copper (Cu) [Fm-3m, #225], slip of u = 0.5b, with b = 1/6[11-2], on the (111) plane, short-period supercell / r2SCAN meta-GGA (remark: not checked against measurements) / generalized stacking-fault energy, γ: 185 mJ/m²
CCH2CH2CO adsorbed on Ru(0001) / rev-vdW-DF2 / net charge of the adsorbed species by Bader analysis: -0.76 e / ΔΦ (after minus before adsorption) at one adsorbate per 1.02 nm²: -0.61 eV / highest-frequency harmonic mode of the adsorbate: 2977 cm⁻¹